DFT results

PBE0-D3(BJ)//ωB97X-D3(BJ) run on gas-phase dissociative ionization e⁻ + AcOEt → CH3CH2OCO + CH3⁺ + 2 e⁻, parent molecule: ethyl acetate finished: thermochemical threshold energy at 0 K = 13.91 eV
CCSD(T)//ωB97X-D3(BJ) run on dissociative electron capture by gaseous AlF₃ to give AlF₂⁻ and atomic fluorine (remark: not checked against measurements) finished: thermochemical threshold energy at 0 K = 4.69 eV
CCSD(T)//ωB97X-D3(BJ) run on dissociative electron capture by gaseous NbOF₂ to give NbF₂⁻ and atomic oxygen (remark: not checked against measurements; some of this molecule's thresholds have a large triples correction) finished: thermochemical threshold energy at 0 K = 6.22 eV
CCSD(T)//ωB97X-D3(BJ) run on dissociative electron attachment to gas-phase ZnCl(O₂CH) yielding Cl⁻ and Zn(O₂CH) (remark: not checked against measurements) finished: thermochemical threshold energy at 0 K = 0.96 eV
CCSD(T)//ωB97X-D3(BJ) run on reaction BH₃(CO)(g) + e⁻ → BH₃⁺(g) + CO(g) + 2e⁻ (remark: not checked against measurements) finished: thermochemical threshold energy at 0 K = 12.93 eV
PBE0-D3(BJ)//ωB97X-D3(BJ) run on gas-phase ion-pair formation e⁻ + ReMe → Re⁺ + CH3⁻ + e⁻ (remark: not checked against measurements) finished: thermochemical threshold energy at 0 K = 9.77 eV
B2GP-PLYP-D3(BJ)//ωB97X-D3(BJ) run on the gas-phase dissociative ionization e⁻ + P(O)H2 → P(O)H + H⁺ + 2 e⁻ (remark: not checked against measurements) finished: thermochemical threshold energy at 0 K = 15.62 eV
r²SCAN-D4//ωB97X-D3(BJ) run on polar dissociation of an isolated SiH₂F₂ molecule to SiH₂F⁺ and F⁻ by electron impact (remark: not checked against measurements) finished: thermochemical threshold energy at 0 K = 11.62 eV
r²SCAN-D4//ωB97X-D3(BJ) run on the gas-phase dissociative electron attachment e⁻ + Zr(MeCp)2Me(OMe) → Zr(MeCp)2Me⁻ + OCH3 (remark: not checked against measurements; a ground state's spin is unsure) finished: thermochemical threshold energy at 0 K = 3.97 eV
r²SCAN-D4//ωB97X-D3(BJ) run on gas-phase dissociative electron attachment e⁻ + ZnMe(iBu) → ZnMe + iBu⁻ (remark: not checked against measurements) finished: thermochemical threshold energy at 0 K = 2.85 eV
r²SCAN-D4//ωB97X-D3(BJ) run on gas-phase dissociative ionization e⁻ + SnMe3(OCH2CF3) → SnMe3⁺ + OCH2CF3 + 2 e⁻ (remark: not checked against measurements) finished: thermochemical threshold energy at 0 K = 9.93 eV
B2GP-PLYP-D3(BJ)//ωB97X-D3(BJ) run on dissociative electron attachment to gas-phase SnFBr₃ yielding Br⁻ and SnFBr₂ (remark: not checked against measurements) finished: thermochemical threshold energy at 0 K = -0.27 eV
B2GP-PLYP-D3(BJ)//ωB97X-D3(BJ) run on gas-phase dissociative ionization e⁻ + Al(MeCp)Me → AlMe⁺ + MeCp + 2 e⁻ (remark: not checked against measurements) finished: thermochemical threshold energy at 0 K = 9.63 eV
ωB97M-V//ωB97X-D3(BJ) run on the gas-phase dissociative electron attachment e⁻ + SiMe3I → SiMe2I + CH3⁻ (remark: not checked against measurements) finished: thermochemical threshold energy at 0 K = 3.90 eV
ωB97M-V//ωB97X-D3(BJ) run on the gas-phase dissociative ionization e⁻ + MgBr(OH) → Mg(OH)⁺ + Br + 2 e⁻ (remark: not checked against measurements) finished: thermochemical threshold energy at 0 K = 11.51 eV
ωB97M-V//ωB97X-D3(BJ) run on gas-phase dissociative ionization e⁻ + Hf(EtCp) → Hf + EtCp⁺ + 2 e⁻ (remark: not checked against measurements; an atom's spin-orbit lowering may be too small; a ground state's spin is unsure) finished: thermochemical threshold energy at 0 K = 12.08 eV